Within r2SCAN, a Ga atom (neighbours O at 1.94, 1.95, 2.00 and 2.00 Å; H at 1.69 Å; nearest metal Zn at 2.91 Å; 1.69 Å from the defect) at an O vacancy holding two H (charge +2; as one H on metal and a hydroxyl; the missing O was bonded to 2 Ga and 1 Zn; nearest metals Ga at 1.9 Å, Ga at 1.9 Å, Zn at 2.6 Å, In at 3.6 Å and Ga at 3.8 Å) in amorphous InGaZnO4 of low density (5.24 g/cm³) (remark: such values missed their lab check; a learned potential made the glass) is found to have a ⁷¹Ga C_Q of -9.9 MHz and a quadrupolar asymmetry parameter ηQ of 0.71.